Within DFT (PBEsol), SrHgF4 (space group P4/mmm) is found to have a ΔE_f of -2.68 eV/atom.

Cs2LiAlH6 (space group P-3m1) was studied in DFT (PBEsol), where its mean clamped-ion dielectric constant equals 3.600, its direction-averaged n(0) equals 1.897 and its n_e − n_o equals 0.003.